DFT results

crystal, symmetry, method, computed band gap [eV]
rhombohedral TaO₂H, "R3m, rhombohedral", DSH, 5.4